Computed values

1. triclinic BaCoP<sub>2</sub>O<sub>7</sub> (No. 2), N atom occupying an O lattice site (site 2 of 7), x_N = 7.14%: HSE06 hybrid DFT lattice constant a 5.296 Å, lattice constant b 7.567 Å, lattice constant c 7.607 Å, mean distance from the doped site to its nearest neighbour 1.623 Å, change in volume per atom 0.303 %
2. cubic MgCu<sub>6</sub>O<sub>8</sub> (No. 225): r2SCAN meta-GGA lattice constant a 8.991 Å
3. Tl3NbO4 (Imm2): r2SCAN meta-GGA lattice constant a 6.181 Å, lattice constant b 8.410 Å, lattice constant c 6.592 Å
4. IrPt3Sb8 (R-3), Bi substituting for Sb (next to 3 Pt and 1 Sb), 12.5% Bi: r2SCAN meta-GGA lattice constant a 9.258 Å, lattice constant c 11.21 Å, mean distance from the doped site to its 4 nearest neighbours 2.791 Å, change in volume per atom 1.449 %